Compound, Case, Method, Remark, Result
surface reaction Ta(CH3O)3* → Ta(CH3O)2* + CH3O* on the N termination of ε-phase TaN(10-11), -, harmonic transition-state theory on rev-vdW-DF2, this method missed its lab check on barriers, "log10 of the forward rate constant in s⁻¹ (200 °C) 7.0; log10 of the forward rate constant in s⁻¹ (300 °C) 8.0; log10 of the forward rate constant in s⁻¹ (400 °C) 8.7; log10 of the backward rate constant in s⁻¹ (300 °C, per site at unit coverages) 3.8"
surface reaction SiF3I* → SiF2I* + F* on the Si-terminated PtSi(011) surface (axes b < a < c), -, harmonic transition-state theory on optB88-vdW//rev-vdW-DF2, the same calculation in rev-vdW-DF2 missed its lab check on barriers; further bonds break past the saddle, "log10 of the forward rate constant in s⁻¹ (200 °C) 4.5; log10 of the forward rate constant in s⁻¹ (300 °C) 5.9; log10 of the forward rate constant in s⁻¹ (400 °C) 7.0; log10 of the backward rate constant in s⁻¹ (300 °C, per site at unit coverages) -3.9; log10 of the reaction probability per collision from the gas (300 °C) -6.7"
splitting of MoO(OH)I2* into co-products MoOI2* and OH* on the (321) face of molybdenum, -, harmonic transition-state theory on optB88-vdW//rev-vdW-DF2, "the same calculation in rev-vdW-DF2 missed its lab check on barriers; a bond is so stretched that an adsorbate may be little more than its pieces; the barrier may be far too high, as the path may not begin at the reactant's lowest pose", "log10 of the forward rate constant in s⁻¹ (200 °C) 8.9; log10 of the forward rate constant in s⁻¹ (300 °C) 9.6; log10 of the forward rate constant in s⁻¹ (400 °C) 10.1; log10 of the backward rate constant in s⁻¹ (300 °C, per site at unit coverages) 3.9"
surface decomposition of CHOH* to HCO* + H* on the Si termination of NbSi2(10-12), -, harmonic transition-state theory on r²SCAN+rVV10//rev-vdW-DF2, the same calculation in rev-vdW-DF2 missed its lab check on barriers; the surface itself rearranges, "log10 of the forward rate constant in s⁻¹ (200 °C) 8.8; log10 of the forward rate constant in s⁻¹ (300 °C) 9.6; log10 of the forward rate constant in s⁻¹ (400 °C) 10.1; log10 of the backward rate constant in s⁻¹ (300 °C, per site at unit coverages) 2.0"
surface reaction Ru(cyclo[CH2CHCHCHCHCH])(ads) → Ru(ads) + cyclo[CH2CHCHCHCHCH](ads) on RuAl(100) (Al termination), -, harmonic transition-state theory on rev-vdW-DF2, this method missed its lab check on barriers; DFT didn't follow the whole path, "log10 of the forward rate constant in s⁻¹ (200 °C) -12.1; log10 of the forward rate constant in s⁻¹ (300 °C) -8.0; log10 of the forward rate constant in s⁻¹ (400 °C) -5.1; log10 of the backward rate constant in s⁻¹ (300 °C, per site at unit coverages) -0.4"
the reaction Ni(dmap)2* → Ni(CH3N(CH2)CH2CH(CH3)O)(dmap)* + H* on Ni(111), dmap: 1-dimethylamino-2-propoxide, harmonic transition-state theory on rev-vdW-DF2, this method missed its lab check on barriers, "log10 of the forward rate constant in s⁻¹ (200 °C) 5.6; log10 of the forward rate constant in s⁻¹ (300 °C) 6.8; log10 of the forward rate constant in s⁻¹ (400 °C) 7.7; log10 of the backward rate constant in s⁻¹ (300 °C, per site at unit coverages) 2.7; log10 of the reaction probability per collision from the gas (300 °C) 0.0"
"surface reaction SiH3SiH_ads → SiH3_ads + SiH_ads on Mo3Si(110), Si termination", -, harmonic transition-state theory on RPBE//rev-vdW-DF2, an adsorbate has partly split, log10 of the forward rate constant in s⁻¹ (200 °C) 7.8; log10 of the forward rate constant in s⁻¹ (300 °C) 8.7; log10 of the forward rate constant in s⁻¹ (400 °C) 9.3
reaction CO* → C* + O* on Mo/Si-terminated tetragonal MoSi2(110), -, harmonic transition-state theory on RPBE//rev-vdW-DF2, a much lower path may exist, "log10 of the forward rate constant in s⁻¹ (200 °C) -9.6; log10 of the forward rate constant in s⁻¹ (300 °C) -5.9; log10 of the forward rate constant in s⁻¹ (400 °C) -3.3; log10 of the backward rate constant in s⁻¹ (300 °C, per site at unit coverages) -4.5; log10 of the reaction probability per collision from the gas (300 °C) -7.8"
Al(Me-amd)I2* → AlI2* + Me-amd* on Al/Co-terminated CoAl(110), "Me-amd: N,N'-dimethylacetamidinate", harmonic transition-state theory on RPBE//rev-vdW-DF2, "an adsorbate has partly split; close to its periodic image, so may depend on the cell's size; only an estimate, as no saddle converged; further bonds break past the saddle", log10 of the forward rate constant in s⁻¹ (200 °C) -23.4; log10 of the forward rate constant in s⁻¹ (300 °C) -17.5; log10 of the forward rate constant in s⁻¹ (400 °C) -13.3
"loss of one Cl atom from adsorbed Al(CH3)2Cl2 to the Al/Sc-terminated Al3Sc(111) surface, leaving Al(CH3)2Cl* and Cl*", -, harmonic transition-state theory on r²SCAN+rVV10//rev-vdW-DF2, the same calculation in rev-vdW-DF2 missed its lab check on barriers, "log10 of the forward rate constant in s⁻¹ (200 °C) 11.1; log10 of the forward rate constant in s⁻¹ (300 °C) 11.3; log10 of the forward rate constant in s⁻¹ (400 °C) 11.5; log10 of the backward rate constant in s⁻¹ (300 °C, per site at unit coverages) 8.0"
elementary step Ti(C6H6)(NH2)* → Ti(NH2)* + C6H6* on TiN(100) with mixed N/Ti termination, -, harmonic transition-state theory on r²SCAN+rVV10//rev-vdW-DF2, the same calculation in rev-vdW-DF2 missed its lab check on barriers, "log10 of the forward rate constant in s⁻¹ (200 °C) -5.5; log10 of the forward rate constant in s⁻¹ (300 °C) -2.1; log10 of the forward rate constant in s⁻¹ (400 °C) 0.3; log10 of the backward rate constant in s⁻¹ (300 °C, per site at unit coverages) 11.9"
"loss of one H atom from adsorbed CH3NC(CH3)NC to the Ir(111) surface, leaving CH2NC(CH3)NC* and H*", -, harmonic transition-state theory on optB88-vdW//rev-vdW-DF2, the same calculation in rev-vdW-DF2 missed its lab check on barriers, "log10 of the forward rate constant in s⁻¹ (200 °C) 7.4; log10 of the forward rate constant in s⁻¹ (300 °C) 8.3; log10 of the forward rate constant in s⁻¹ (400 °C) 9.0; log10 of the backward rate constant in s⁻¹ (300 °C, per site at unit coverages) 4.7"